DFT results

formula; space group; system; theory; remark; result
m-HfO2; -; Ca_Hf-Nb_Hf complex, charge -2, spin 1/2, about C1 symmetry, nucleus: O with 1 Nb at 2.03 Å and 2 Hf at 2.06 to 2.11 Å, 2.03 Å from the atom with the most spin; r²SCAN on HSE06 geometries; -; site spin magnetisation (Voronoi-cell integration) 0.035 electrons
4H-SiC; P63mc; Mo_i center, 4H polytype, charge +3, spin 3/2, about C3v symmetry, nucleus: Si with 4 C at 1.84 to 1.99 Å and 1 Mo at 2.55 Å, 2.55 Å from the atom with the most spin, mean of 3 alike; r²SCAN on HSE06 geometries; the ground state is unsure; site spin magnetisation (Voronoi-cell integration) 0.026 electrons
sapphire (Al2O3); -; C_Al-Ga_Al complex, charge 0, spin 1/2, about C1 symmetry, nucleus: Ga with 6 O at 1.79 to 2.23 Å, part of the defect, 3.18 Å from the atom with the most spin; DFT-HSE06; this charge is never the stable one; "site spin magnetisation (Voronoi-cell integration) 0.009 electrons; integrated s spin density inside the atomic PAW sphere 0.003 electrons; N_p↑ − N_p↓ in the atom's PAW sphere 0.004 electrons; N_d↑ − N_d↓ in the atom's PAW sphere 0.002 electrons"
ordered Hf0.5Zr0.5O2; Pc; F_O-La_Hf complex, polar orthorhombic phase, Hf and Zr in alternate (001) planes, charge -1, spin 1/2, on the O site with 1 Hf and 2 Zr at a mean 2.11 Å, about C1 symmetry, nucleus: La with 7 O at 2.21 to 2.82 Å and 1 F at 2.44 Å, part of the defect, 3.83 Å from the atom with the most spin; DD-PBE0 on HSE06 geometries; -; site spin magnetisation (Voronoi-cell integration) 0.003 electrons
diamond cubic Si; -; Sn_Si-Ni_i complex, charge +1, spin 1/2, about Cs symmetry, nucleus: Sn with 4 Si at 2.51 to 2.66 Å and 1 Ni at 2.52 Å, part of the defect, 2.52 Å from the atom with the most spin; PBEsol on HSE06 geometries; sensitive to the k-mesh; site spin magnetisation (Voronoi-cell integration) 0.053 electrons
zinc-blende GaP; F-43m; Ge on P's site, charge 0, spin 1/2, about C1 symmetry, nucleus: P with 4 Ga at 2.36 to 2.38 Å, 3.89 Å from the atom with the most spin; DFT-HSE06; sensitive to the k-mesh; "site spin magnetisation (Voronoi-cell integration) 0.056 electrons; integrated s spin density inside the atomic PAW sphere 0.002 electrons; N_p↑ − N_p↓ in the atom's PAW sphere 0.033 electrons; N_d↑ − N_d↓ in the atom's PAW sphere 0.001 electrons"
m-ZrO2; -; Pt_Zr center, charge +1, spin 1/2, about C1 symmetry, nucleus: Pt with 6 O at 1.93 to 2.10 Å, part of the defect, 1.93 Å from the atom with the most spin; DFT-HSE06; -; "site spin magnetisation (Voronoi-cell integration) 0.270 electrons; N_d↑ − N_d↓ in the atom's PAW sphere 0.267 electrons"
hexagonal La2O3; P-3m1; Cu_La center, charge +2, spin 1, about C1 symmetry, nucleus: La with 7 O at 2.29 to 2.69 Å, 2.67 Å from the atom with the most spin; r²SCAN on HSE06 geometries; a lower, rearranged state exists; site spin magnetisation (Voronoi-cell integration) 0.013 electrons
w-AlN; -; Hf_Al-H_i complex, charge -1, spin 1/2, about C1 symmetry, nucleus: Hf with 1 H at 1.86 Å and 4 N at 2.03 to 2.15 Å, part of the defect and with the most spin; r²SCAN on HSE06 geometries; -; site spin magnetisation (Voronoi-cell integration) 0.303 electrons
zinc-blende GaAs; F-43m; Ga on As's site next to interstitial H, charge 0, spin 1/2, about Cs symmetry, nucleus: Ga with 4 As at 2.45 to 2.46 Å, 6.08 Å from the atom with the most spin; DD-PBE0 on HSE06 geometries; -; site spin magnetisation (Voronoi-cell integration) 0.022 electrons